Computed values

We ran r2SCAN on Ag2CuF6 [P2/m, no. 10] and found that its density is 5.10 g/cm³, its decomposition energy ΔEd (compound minus competing phases) is 68 meV/atom and its cohesive energy is 3.10 eV/atom.

When InReS3 [R3, no. 146] is calculated with r2SCAN+rVV10, the density is 5.35 g/cm³, the decomposition energy ΔEd (compound minus competing phases) is 156 meV/atom and the cohesive energy is 4.51 eV/atom.

We ran r2SCAN+rVV10 on Pt2GaSe5F [Cmc21, no. 36] and found that its density is 7.82 g/cm³, its decomposition energy ΔEd (compound minus competing phases) is 25 meV/atom, its cohesive energy is 4.13 eV/atom and its density of states at the Fermi energy is 0.03 per eV per atom.

When Lu2MoFe3 [R-3m] is calculated with r2SCAN, the density is 10.29 g/cm³, the decomposition energy ΔEd (compound minus competing phases) is 48 meV/atom, the cohesive energy is 4.71 eV/atom and the density of states at the Fermi energy is 0.87 per eV per atom.

We ran r2SCAN on Cs2K2LiInSn3 [P1] and found that its density is 3.59 g/cm³, its decomposition energy ΔEd (compound minus competing phases) is 35 meV/atom and its cohesive energy is 2.19 eV/atom.

We ran r2SCAN on InMo6O6 [P-31m, no. 162] and found that its density is 6.81 g/cm³, its cohesive energy is 5.47 eV/atom and its density of states at the Fermi energy is 0.187 per eV per atom.

We ran r2SCAN on Ag2HfGeO5 [P4/nmm, no. 129] and found that its density is 7.12 g/cm³, its decomposition energy ΔEd (compound minus competing phases) is 124 meV/atom and its cohesive energy is 5.16 eV/atom.

When Fe7Si3O10(OH)8 [P1] is calculated with r2SCAN+U+rVV10, the density is 3.49 g/cm³ and the decomposition energy ΔEd (compound minus competing phases) is -3 meV/atom.

As measured, AgGaS2 (I-42d) has a density of 4.69 g/cm³ (single crystal, 298 K, X-ray diffraction). When silver gallium disulfide [I4/mcm, no. 140] is calculated with r2SCAN, the density is 5.20 g/cm³, the decomposition energy ΔEd (compound minus competing phases) is 165 meV/atom and the cohesive energy is 3.37 eV/atom.

We ran r2SCAN on Cu2SiO5 [P-1] and found that its density is 3.73 g/cm³, its decomposition energy ΔEd (compound minus competing phases) is 49 meV/atom and its cohesive energy is 4.81 eV/atom.

We ran r2SCAN on Ca3ZrGe3TeO14 [R-3m, no. 166] and found that its density is 5.29 g/cm³ and its cohesive energy is 5.44 eV/atom.

We ran r2SCAN+U+rVV10 on Y2CoSnO6 [P21/c, no. 14] and found that its density is 6.27 g/cm³ and its decomposition energy ΔEd (compound minus competing phases) is 12 meV/atom.

We ran r2SCAN on Mg2NbN3 [Amm2, no. 38] and found that its density is 2.81 g/cm³, its decomposition energy ΔEd (compound minus competing phases) is 359 meV/atom and its cohesive energy is 4.92 eV/atom.

When LaNb3Ga2B4 [P2/c, no. 13] (NSP calculation) is calculated with r2SCAN, the density is 6.74 g/cm³, the cohesive energy is 6.16 eV/atom and the density of states at the Fermi energy is 0.349 per eV per atom.

When Au2Al3Si5 [C2/c, no. 15] is calculated with r2SCAN, the density is 5.28 g/cm³, the decomposition energy ΔEd (compound minus competing phases) is 42 meV/atom, the cohesive energy is 4.28 eV/atom and the density of states at the Fermi energy is 0.16 per eV per atom.

When Zn2O [Pm] is calculated with r2SCAN, the density is 6.22 g/cm³, the decomposition energy ΔEd (compound minus competing phases) is 25 meV/atom, the cohesive energy is 2.99 eV/atom and the density of states at the Fermi energy is 0.08 per eV per atom.

We ran r2SCAN on Cu4IrO4 [Fmmm, no. 69] and found that its density is 8.55 g/cm³, its decomposition energy ΔEd (compound minus competing phases) is 58 meV/atom, its cohesive energy is 4.41 eV/atom and its density of states at the Fermi energy is 0.21 per eV per atom.

When CaPt3P2F2 [C2/m] is calculated with r2SCAN, the density is 9.47 g/cm³, the decomposition energy ΔEd (compound minus competing phases) is 96 meV/atom, the cohesive energy is 5.30 eV/atom and the density of states at the Fermi energy is 0.21 per eV per atom.

We ran r2SCAN on TiFeIrSi [F-43m] and found that its density is 10.38 g/cm³, its decomposition energy ΔEd (compound minus competing phases) is 99 meV/atom, its cohesive energy is 5.99 eV/atom and its density of states at the Fermi energy is 0.28 per eV per atom.

We ran r2SCAN+rVV10 on Ba2Hg6Sc3CrOs4O24 [R-3, no. 148] and found that its density is 9.57 g/cm³, its decomposition energy ΔEd (compound minus competing phases) is 70 meV/atom and its cohesive energy is 4.97 eV/atom.

We ran r2SCAN+rVV10 on Ti2CO2 [Cm, no. 8] and found that its density is 4.27 g/cm³, its cohesive energy is 6.91 eV/atom and its density of states at the Fermi energy is 0.118 per eV per atom.

We ran r2SCAN+rVV10 on FeBSe3 [P-3m1] and found that its density is 5.62 g/cm³, its decomposition energy ΔEd (compound minus competing phases) is 174 meV/atom, its cohesive energy is 3.99 eV/atom and its density of states at the Fermi energy is 0.30 per eV per atom.

When GaTa5O14 [P2/c, no. 13] (NSP calculation) is calculated with r2SCAN, the density is 8.59 g/cm³ and the cohesive energy is 7.07 eV/atom.

When Bi2MoO5 [Pc, no. 7] is calculated with r2SCAN+rVV10, the density is 8.12 g/cm³, the decomposition energy ΔEd (compound minus competing phases) is 62 meV/atom, the cohesive energy is 4.83 eV/atom and the density of states at the Fermi energy is 0.03 per eV per atom.